Calculated properties

According to transition-state theory on optB88-vdW//r²SCAN+rVV10 (no better than guessing on published processes), the initial uptake of MoCl5 after the inhibitor bis(dimethylamino)dimethylsilane (100 Pa; a full layer wherever it stays) on bare Ru(0001) versus amorphous SiO2 with 4.1 OH per nm² (precursor at 10 Pa) (remark: r2SCAN+rVV10 missed its lab check on sticking probabilities; first steps on ideal surfaces, not a film's selectivity; one patch of a glass that a learned potential made; the slab has a lower form; this approach missed its lab check on selectivity; uptake on Ru(0001) is rough) has a log10 of the ratio of the uptake rate on Ru(0001) to that on SiO2 at 250 °C of 6.6.
According to PBEsol ΔSCF on r²SCAN+rVV10 geometries, a C atom (bonded to H, O and 2 C) of intact adsorbed iPrOH on dried amorphous SiO2, with strained, exposed Si and 1.4 free OH per nm² (coverage 0.69 per nm²) (remark: not checked against measurements; one small patch, and a learned potential made the glass; the surface is metastable, as it has a lower form; at best metastable, as a reacted form is lower) has a core-level C 1s binding-energy shift (relative to C bonded to H, O and 2 C in gaseous iPrOH) of 1.27 eV.
At the LAK on r²SCAN geometries level, a Zn atom (bonded to 4 O; 3.84 Å from the defect) at interstitial H (charge +1; as a hydroxyl; nearest metals Zn at 2.4 Å, Zn at 2.5 Å, Zn at 2.5 Å, Zn at 2.6 Å and Zn at 2.7 Å) in amorphous In-Zn oxide (In:Zn = 1:5) (remark: such values missed their lab check; a learned potential made the glass; includes a lasting rearrangement of the glass) shows an electric quadrupole interaction constant C_Q(⁶⁷Zn) of -16.0 MHz.
According to r²SCAN+rVV10 on rescaled rev-vdW-DF2 geometries, O-substituted Al3Ta(110) (Al-terminated, one Al → O, site depth 1.1 Å) (O moves off-site on relaxation) (remark: the same calculation in rev-vdW-DF2 missed its lab check on pure metals; metastable, as a structure with a displaced host atom lies lower) has a substitution energy of O for Al (O referenced to gas-phase H2O minus H2, Al to solid Al) of 1.17 eV and an E_seg (vs. equivalent site 4.0 Å deep, negative when this site is preferred) of -1.13 eV.
At the r²SCAN+rVV10 level, the band of the wag of CH2 bonded to C and N (mixed with the umbrella of CH3 bonded to C; 3 modes per cell) at the reacting site after the step Si-H* + Hf(NEtMe)4 → Si-Hf(NEtMe)3* + HNEtMe on dimerized Si(100) slab (2×1 reconstruction, one terminal H per dimer atom) (lateral cell size 1.2 nm²) (remark: not checked against measurements; this method's intensities are noisy on Si and Ge, and weak ones by twofold or more; the product may have lower forms) shows a surface-normal component of the infrared intensity per cell of 2.6 km/mol.
At the r²SCAN+rVV10//rev-vdW-DF2 level, the bond-breaking step MoO2Cl2* → MoOCl2* + O* on hydrogen-precovered molybdenum (110), 10.7 H nm⁻² (simulation cell of 1.12 nm² in the surface plane) (remark: the same calculation in rev-vdW-DF2 missed its lab check on clean surfaces' barriers; the layer rearranges into a higher form than its reference, and a lower one may exist) shows an apparent activation energy relative to the gas-phase reactant of -4.21 eV and a change in apparent activation energy relative to the clean surface, both measured from the gas phase of 1.00 eV.
According to optB88-vdW//rev-vdW-DF2, CC(O)CHCO/Ru(10-11) (remark: the same calculation in rev-vdW-DF2 missed its lab check) has an E_f [CH4(g)/H2O(g)/H2(g) reference] of 4.09 eV.
According to r²SCAN-D4/SMD//B3LYP-D4, H3PO4-mediated Si–N bond cleavage in the Si(NH2)2F-NHSiH3 cluster model of SiN_x in water (associative attack at 1 molar etchant, with 3 more water molecules included explicitly) (remark: this method missed its lab check) has a G_rel of the 3rd intermediate (adduct, T = 25 °C, zero at isolated reactants) of -58.1 kJ mol⁻¹, a Gibbs energy ΔG of the 3-fold H-transfer transition state TS4 referenced to the separate reactants at 25 °C of -63.8 kJ mol⁻¹, a Gibbs free energy change from the separated reactants to the fourth intermediate (an adduct) at 25 °C of -99.2 kJ mol⁻¹, a free-energy difference at 25 °C (fifth transition state, with Si–N cleavage, minus separated reactants) of -75.8 kJ mol⁻¹ and a Gibbs free energy of the product complex relative to the separated reactants at 25 °C of -101.5 kJ mol⁻¹.